amorphous Si4O5N2, reaction Si-O + H2 → Si-H + H-O of one molecule with one Si-O bond, at one 1.65 Å bond picked for a low transition state and for a low product, with the attacked Si bonded to 2 O and 2 N, and the leaving O to 2 Si at an angle of 91° to the bond, in the product
functional: r2SCAN+rVV10
remark: a learned potential made the glass
Bader effective charge of the Si being attacked: 3.01 e
Bader charge q(O) of the leaving atom: -1.47 e
Bader charge of the molecule's attacking hydrogen: -0.65 e
Bader charge of the transferred hydrogen: 0.67 e